First-principles data

According to DFT (r2SCAN), Si4C3Ge (Pmm2) (+1% biaxial strain in the (001) plane) has a strain perpendicular to the (001) plane of -0.689 %.
At the DFT (r2SCAN) level, BeCdGeSO$_3$ (P1) (remark: doubtful: the cell and its end members may not have kept one structure) shows an enthalpy of mixing ΔH$_{mix}$ from the I$\bar{4}$ end members BeCdGeO$_4$ and BeCdGeS$_4$ of 6.886 meV atom⁻¹.
According to DFT-PBEsol, SrPbF$_6$ (strontium hexafluoroplumbate(IV)) (R$\bar{3}$) has a c$_{33}$ of 19.30 GPa, a c$_{44}$ of 11.49 GPa, a ν (Hill average) of -0.025, a polycrystalline longitudinal sound velocity of 1.965 km s⁻¹, a transverse elastic wave velocity in the polycrystal of 1.407 km s⁻¹ and a Debye temperature Θ$_D$ from the average sound velocity of 163.1 K.
According to DFT (r2SCAN), Cd$_4$SnSe$_5$ (I4/mmm) (remark: without LO-TO splitting) has a highest optical phonon frequency at Γ of 165 cm^-1.
At the DFT-PBEsol level, BaCaZnTe3 (Cmcm) shows a static dielectric constant ε$_0$ of 15.
According to DFT-PBEsol, Ru2GeZn (P4/mmm) has a density of electronic states g(E) within roughly 0.2 eV on either side of the Fermi level of 1.018 states/eV per atom, a mean Fermi velocity ⟨v$_F$⟩ of 3.653 10⁵ m/s, a polycrystalline shear modulus in the Voigt-Reuss-Hill approximation of 96.00 GPa, an E$_{VRH}$ of 251.3 GPa, a c$_{11}$ of 333.4 GPa and a c$_{12}$ of 177.1 GPa.
At the TASK level, ThNBr (thorium nitride bromide) (P4/nmm) shows a calculated band gap E$_g$ of 3.6 eV.
At the PET-MAD-S 1.6 (machine-learned potential) level, Mg$_2$Cd$_3$SSe$_4$ (R3m) shows a formation energy from the elements of -1.1 eV/atom.
According to MACE-MPA-0 (machine-learned potential), Rb4ZnP2 (R-3m) (remark: without LO-TO splitting) has a highest optical phonon frequency at Γ of 412 cm^-1.
At the r2SCAN-L level, SnHfO$_3$ (R3m) shows a volume of 14 Å³/atom.
According to hybrid DFT (HSE06), PbGe5SiC (Pmm2) has a formation energy from the elements of 0.4 eV/atom.
According to hybrid DFT (HSE06), TiWP$_2$ (P$\bar{3}$m1) has a Debye temperature Θ$_D$ from the average sound velocity of 554.8 K.